Calculated properties

the reaction cyclo[C(CHC)CHCHCHCHCH]* → cyclo[C(CHC)CHCCHCHCH]* + H* on Ru(10-11) by r2SCAN+rVV10//rev-vdW-DF2 (remark: not checked against measurements) → reaction energy (each species adsorbed separately) 0.18 eV
a-HfO2 with OH coverage of 6.7 nm⁻², surface O atom (bonded to 3 Hf; 3.9 Å below the adsorbate-free surface's top heavy atom) beside intact adsorbed TaCl5, adsorbed at an areal density of 0.84/nm² by r2SCAN on r2SCAN+rVV10 geometries (remark: one small patch, and a learned potential made the glass; a bond of the surface opens) → Bader charge of O (ground state) -1.28 e, Bader charge of O (with the core hole, counting its charge) -0.78 e
a shorted capacitor of tetragonal (P4mm) BaTiO3 (001) between Pt(001) electrodes, 17 cation planes thick, ending in TiO2, at -3% biaxial strain, fcc Pt strained to fit the film, abrupt single-domain model by PBEsol with a finer k-mesh on r2SCAN+rVV10 geometries (remark: the same calculation in HSE06 missed its lab check; a band edge is near the Fermi level in r2SCAN+rVV10, so carriers may spill into the film) → electron barrier (interface that the polarization points away from) 0.51 eV, electron barrier (interface that the polarization points toward) -0.05 eV, hole barrier (interface that the polarization points away from) 1.37 eV, hole barrier (interface that the polarization points toward) 1.93 eV
isolated neutral Mg–Sr atom pair, lowest state found, E(AB) − E(A) − E(B) by scalar-relativistic CCSD(T) (remark: not checked against measurements; less sure, as one determinant describes the pair poorly) → interaction energy (1.2 Å apart) 51.04 eV, interaction energy (1.3 Å apart) 36.53 eV, interaction energy (1.4 Å apart) 26.37 eV, interaction energy (1.5 Å apart) 19.37 eV, interaction energy (1.6 Å apart) 14.58 eV, interaction energy (1.8 Å apart) 8.935 eV